Within r2SCAN+rVV10, a free-standing (100) film of 6 cation layers cut from antipolar orthorhombic (Pbca) HfO2 (indexed on a 10.0 × 5.2 × 5.0 Å cell, with 1 HCl taken up on each face per 26 Å² cell) (remark: not checked against measurements) is found to have a surface stress along the cell's 5.04 Å edge (positive if tensile) of -2.40 N/m, a surface stress perpendicular to the cell's 5.04 Å edge (positive if tensile) of -1.12 N/m and a magnitude of the shear surface stress along the cell's 5.04 Å edge of 0.00 N/m.